DFT results

trigonal Ge3 Si1(112̄0) (space group P3m1, #156), 12.0-Å-thick slab passivated with hydrogen / r2SCAN meta-GGA / ionization energy: 4.59 eV
monoclinic Ge1 O4 Si1(001) (space group P2₁/c, #14), thickness t = 4.7 Å / PBEsol+D3 / calculated band gap Eg: 4.22 eV
FeB-type TiSi(100), thickness t = 16.3 Å / DFT-LDA (remark: doubtful: it includes the strain energy of another functional's geometry) / surface energy σ: 2.65 J m-2
hcp Pd(101̄0), thickness t = 4.8 Å / PET-OMat-S (machine-learned potential) / surface energy σ: 1.30 J m-2 [expt.: Pd (fcc, Fm-3m): mean surface energy = 2.1 J/m²]
Si2CGe (space group Cm) / DFT-LDA / a-axis lattice constant: 11.54 Å / b lattice parameter: 3.392 Å / c: 9.907 Å
orthorhombic Ge2 Ir1 Pt1(100) (space group Pmn2₁, #31), thickness t = 7.3 Å / DFT-LDA / calculated band gap Eg: 0.00 eV
orthorhombic Cu1 Ga1 S2 (space group Pmn2₁, #31), As_S (next to 1 Cu and 3 Ga), 1 of 16 replaced / PBE+D3(BJ) (remark: doubtful) / density of states within about 0.4 eV of the Fermi energy: 0.125 states/eV per atom
calcite-type ScBO3 (space group R-3c), Ge substituting for B, 1 in 6 / DFT (PBE) / total spin moment ms of the cell: 1 Bohr magnetons
orthorhombic Co1 Ni2 Si6(100) (space group Immm, #71), thickness t = 5.6 Å / DFT-LDA / work function φ: 5.09 eV
willemite-II Si₃N₄ (space group I4̄3d, #220), S_N, 1 of 16 replaced / DFT-LDA (remark: doubtful) / total spin moment ms of the cell: 0.000 Bohr magnetons / largest on-site spin moment: 0.000 Bohr magnetons
monoclinic Ge1 Pt4 Si3 (space group Pm, #6), Zn_Si (site 1 of 3), with 16.7% zinc / DFT (PBE) / a-axis lattice constant: 5.701 Å / b lattice parameter: 3.607 Å / c: 6.121 Å / average bond length at the dopant site (8 nearest neighbors): 2.705 Å / relative change in volume per atom: -0.142 %
In1 P1(110), thickness t = 4.2 Å / DFT-LDA (remark: doubtful: it includes the strain energy of another functional's geometry) / surface energy σ: 0.65 J m-2 [expt.: surface energy = 0.86 J/m² (single crystal, (110) face, indentation bend fracture)]